DFT results

With HSE06 hybrid DFT, we obtain for an F-decorated As vacancy near the Al2O3 interface on the Ga-terminated GaAs(001) surface (depth 1.7 Å in GaAs from interface 1, upper cation-terminated GaAs(001)/Al2O3 interface) (remark: one site in one model; a metastable level; includes a wider rearrangement of the stack; its depth differs with its charge; this method missed its lab check) a Fermi level position above the GaAs VBM where the stable charge state changes between -1 and -2 of 0.60 eV.

Calculations on near-interface O vacancy in HfO2/GaAs(110) (interface 1 (upper GaAs(110) against HfO2) + 2.0 Å into a-HfO2, site with 3 bonded Hf) with HSE06 hybrid DFT (remark: one site in one model; this method missed its lab check) yield a Fermi level position above the GaAs VBM where the stable charge state changes between +1 and 0 of 0.51 eV, an E_C − E_t (+1/0, GaAs) of 0.74 eV, a defect level (+1/0) above E_V of a-HfO2 of 3.97 eV and an E_c − E(+1/0), amorphous HfO2 of 1.58 eV.

With HISS, we obtain for a P vacancy near the interface of pseudomorphic In0.5Ga0.5P on GaAs(001) (0.7 Å into the In0.5Ga0.5P from interface 1, at a site bonded to 3 Ga + 1 In) (remark: one site in one model; a metastable level in HSE06; the same calculation in HSE06 missed its lab check) a Fermi level position above the GaAs VBM where the stable charge state changes between +3 and +2 of 0.05 eV.

Calculations on a near-interface V_As in a pseudomorphic Al0.25Ga0.75As/GaAs(001) heterostructure (depth in Al0.25Ga0.75As = 5.0 Å relative to interface 1, first-shell neighbours 1×Al, 3×Ga) with HISS (remark: one site in one model; a metastable level in HSE06; includes a wider rearrangement of the stack; the same calculation in HSE06 missed its lab check) yield a Fermi level position above the GaAs VBM where the stable charge state changes between +1 and 0 of 0.98 eV and a Fermi level position above the GaAs VBM where the stable charge state changes between 0 and -1 of 0.94 eV.